Computed values

atomic F adsorbed on bare Rh(111) (coverage 1.01 per nm²) was studied in vdW-DF2, where its shortest F(adsorbate)-Rh(surface) bond length equals 2.28 Å.